Computed values

We ran HSE06 hybrid DFT on neutral H_i in tetragonal TiTaRuAl5 (space group P4/mmm, tetragonal) (32-atom cell) and found that its density of states N(E) averaged over approximately E_F ± 0.4 eV is 0.431 states/eV per atom.

When orthorhombic Y3ScPd8Cu4 (space group Immm, orthorhombic) is calculated with GGA-PBEsol, the density of states N(E) averaged over approximately E_F ± 0.4 eV is 0.313 states/eV per atom and the excess enthalpy over a mechanical mixture of I4/mmm ScPd2Cu and I4/mmm YPd2Cu is 3.892 meV per atom.

We ran GGA-PBEsol on Cu_Cr (13-fold site) in tetragonal Cr3Ru (space group P4/mmm, tetragonal) (1 in 24) and found that its density of states N(E) averaged over approximately E_F ± 0.4 eV is 1.064 states/eV per atom, its spin polarisation of the electronic states near the Fermi level is 7.10 %, its total magnetic moment per cell is 3.024 μB and its largest local magnetic moment (spin contribution) is 0.394 μB.

When neutral V_Fe (next to 3 Co and 5 Fe) in rhombohedral Fe6Co (space group R-3m, rhombohedral) (28-atom cell) is calculated with r2SCAN meta-GGA, the density of states N(E) averaged over approximately E_F ± 0.4 eV is 0.621 states/eV per atom, the spin polarisation of the electronic states near the Fermi level is -49.96 %, the total magnetic moment per cell is 66.64 μB and the largest local magnetic moment (spin contribution) is 2.734 μB.

We ran GGA-PBEsol on the (001) surface of orthorhombic AuSn (space group Pnma, orthorhombic) (8.3 Å film) and found that its density of states N(E) averaged over approximately E_F ± 0.4 eV is 0.432 states/eV per atom.

We ran LAK on IrNiSi (space group P4/nmm) and found that its density of states N(E) averaged over approximately E_F ± 0.4 eV is 0.805 states/eV per atom.

When Ta_Hf in tetragonal MgHf2Ga9 (space group P4/mmm, tetragonal) (1 in 8) is calculated with MS1, the density of states N(E) averaged over approximately E_F ± 0.4 eV is 0.377 states/eV per atom.

When neutral V_Cu (14-fold site) in orthorhombic CoNi3Cu2Al6 (space group Amm2, orthorhombic) (24-atom cell) is calculated with HSE06 hybrid DFT, the density of states N(E) averaged over approximately E_F ± 0.4 eV is 0.284 states/eV per atom.

We ran r²SCAN+D3(BJ) on As_S (site 5 of 6) in trigonal WVS3Te (space group P3m1, trigonal) (1 in 18) and found that its density of states N(E) averaged over approximately E_F ± 0.4 eV is 0.241 states/eV per atom, its spin polarisation of the electronic states near the Fermi level is -33.36 %, its total magnetic moment per cell is 4.17 μB and its largest local magnetic moment (spin contribution) is 0.918 μB.

We ran r²SCAN+SOC on a neutral Ir vacancy in IrCu7 (space group Fm-3m) (32-atom cell) and found that its density of states N(E) averaged over approximately E_F ± 0.4 eV is 0.463 states/eV per atom.

When neutral V_Zn (site 2 of 4) in trigonal ScHf3Zn8 (space group P3m1, trigonal) (36-atom cell) is calculated with SOGGA, the density of states N(E) averaged over approximately E_F ± 0.4 eV is 0.897 states/eV per atom.

When Hf_Ti (site 2 of 4) in rhombohedral Ti4CrCN4 (space group R3m, rhombohedral) (1 in 16) is calculated with r²SCAN+rVV10, the density of states N(E) averaged over approximately E_F ± 0.4 eV is 0.318 states/eV per atom, the spin polarisation of the electronic states near the Fermi level is -2.44 %, the total magnetic moment per cell is 10.38 μB and the largest local magnetic moment (spin contribution) is 2.454 μB.